Computed values

According to r²SCAN, CoNiZnAl intermetallic in P4mm, No. 99 has an aluminum electric field gradient (V_zz) of 0.03 ×10²¹ V/m².
At the r²SCAN level, Dy₂OsB₆ (dysprosium osmium boride) in Pbam, No. 55 shows an avg. Bader vol. (Dy) of 13.3 Å3, an avg. Bader vol. (Os) of 16.0 Å3 and an avg. Bader vol. (B) of 8.9 Å3.
At the r²SCAN+rVV10 level, K₂Zr₃Cl₉ (potassium zirconium chloride) in C2/m, No. 12 shows a mean Bader charge on potassium atoms of 0.88 e, a mean Bader charge on zirconium atoms of 1.59 e and a mean Bader charge on chlorine atoms of -0.72 e.
According to r²SCAN+U, KWO(P₂O₇) in P2₁/c, No. 14 has a magnitude of the W spin magnetic moment with spin-orbit coupling of 0.34 μ_B and a net μ_spin (SOC) of 0.98 μB per formula unit.
At the r²SCAN level, Ba₂CuZnO₄ (barium copper zinc oxide) in P4/mmm, No. 123 shows a Zn–O nearest-neighbor distance of 1.75 Å, a Cu–O nearest-neighbor distance of 1.94 Å and a Ba–O nearest-neighbor distance of 2.71 Å.
At the r²SCAN level, Cu3(SeO3)2Cl2 in P-1 shows an average electron effective mass of 8.50 m0.
At the HSE06 level, hexagonal YGaO₃ in P6₃cm, No. 185 shows a calculated direct band gap of 4.77 eV and a calculated fundamental gap including spin–orbit effects of 4.74 eV.
At the r²SCAN+rVV10 level, C₁₄H₁₈O₄ in P2₁, No. 4 shows a hole band mass in a direction inclined at 14° to [001] of 3.9 m0, a b-axis hole effective mass of 12 m0 and a hole mass 14° off the bc-plane normal of 16 m0.